Task: estimate the DD-RSH-CAM result for a Sr_In center in rhombohedral IGZO (R3m).
Answer: displacement of Sr from the lattice site in charge state +1 0.19 Å